HSE06 gives Li incorporated on the B sublattice (Li_B) in BN [F-43m] (remark: the host's gap may be too narrow) a (0/1+) donor level above the valence band of 0.46 eV, a (0/1+) donor level below the conduction band of 5.33 eV, a (1−/0) acceptor level above the valence band of 1.00 eV, a (1−/0) acceptor level below the conduction band of 4.79 eV, a (2−/1−) double acceptor level above the valence band of 1.71 eV and a (2−/1−) double acceptor level below the conduction band of 4.08 eV.

r2SCAN gives Hf on Al's site next to a vacancy of N in wurtzite AlN [P63mc] (net spin 1 μB at charge +1 and 2 μB at charge 0) (remark: this method missed its lab check) a (0/1+) donor level above the valence band of 2.75 eV and a (0/1+) donor level below the conduction band of 2.16 eV.

DD-RSH-CAM predicts that Rh incorporated on the Al sublattice (Rh_Al) in ordered AlSb0.5As0.5 [P-4m2] (alloy with ordered site occupancies) (remark: spin-orbit coupling matters here, and is left out; less sure for a partly filled d or f shell) has a (0/1+) donor level above the valence band of 0.14 eV, a (0/1+) donor level below the conduction band of 1.28 eV, a (1−/0) acceptor level above the valence band of 1.05 eV and a (1−/0) acceptor level below the conduction band of 0.37 eV.

HSE06 gives Gd incorporated on the Sc sublattice (Gd_Sc) in ordered Sc0.125Al0.875N [Cm] (alloy with ordered site occupancies) (remark: the host's gap may be too narrow; 4f levels left out) a (0/1+) donor level above the valence band of 0.58 eV and a (0/1+) donor level below the conduction band of 4.76 eV.

r2SCAN with HSE06 band edges gives Fe incorporated on the Zr sublattice (Fe_Zr) in ordered Hf0.5Zr0.5O2 [P-1] (alloy with ordered site occupancies) (remark: less sure for a partly filled d or f shell; the host's gap may be too narrow; this method missed its lab check) a (2−/1−) double acceptor level above the valence band of 3.71 eV and a (2−/1−) double acceptor level below the conduction band of 1.67 eV.

HSE06 predicts that Pb incorporated on the Al sublattice (Pb_Al) in corundum (Al2O3) (ground-state configuration in each charge state) (remark: not checked against measurements) has a (1−/0) acceptor level above the valence band of 4.32 eV, a pressure coefficient of the (0/-1) charge transition level with respect to the valence band edge of 24 meV/GPa and a shift per unit pressure of the (0/-1) trap depth measured from the conduction band edge, E_C − E_T of 27 meV/GPa.

r2SCAN gives antisite Si on the Hf sublattice paired with a Hf vacancy (Si_Hf–V_Hf) in HfSiO4 [I41/amd] (ground-state configuration in each charge state) (remark: not checked against measurements) a (2−/1−) double acceptor level above the valence band of 0.77 eV, a pressure coefficient of the (-1/-2) charge transition level with respect to the valence band edge of 15 meV/GPa and a shift per unit pressure of the (-1/-2) trap depth measured from the conduction band edge, E_C − E_T of 9 meV/GPa.

DD-RSH-CAM gives Ta at an interstitial site (Ta_i) in alpha-SnO (remark: an unsure finite-size correction; a lower state may be missing; spin-orbit coupling matters here, and is left out; less sure for a partly filled d or f shell; a charge may not be stable; the host's gap may be too wide; this method missed its lab check) a (2+/3+) triple donor level above the valence band of 0.21 eV, a (1+/2+) double donor level above the valence band of 0.35 eV and a (0/1+) donor level above the valence band of 0.39 eV.